Simulation summary

We ran r2SCAN+D4 on Magnéli phase W18O49 and found that its spin magnetic moment of W is 0.00 μ_B.